Crystal  Case  Functional  Remark  Result
fluorinated (-111) facet of m-ZrO2 carrying 18.0 F per square nanometre  top Zr atom (originally bonded to 6 F; already out on the surface, 6.4 Å from its lattice site) carrying 4 Br (the surface has 4 F fewer), on a reconstructed surface, cell area 1.33 nm²  r2SCAN+rVV10  a state may be metastable; the surface has many rebuilt forms, and lower ones may exist; the surface is metastable, as it has a lower form  q_Bader(Zr) 2.37 e; summed ligand Bader charge -2.21 e; Δz(Zr), outward positive 0.16 Å; shortest Zr–surface bond length 2.21 Å; Nb(Zr–surface), remaining 2
glassy ZrF4  top Zr atom (originally bonded to 6 F) carrying 1 H (the surface has 1 F fewer), A = 1.39 nm² per surface cell  r2SCAN+rVV10  one site of one small amorphous model  q_Bader(Zr) 2.81 e; Δz(Zr), outward positive -0.34 Å; shortest Zr–surface bond length 2.04 Å; Nb(Zr–surface), remaining 5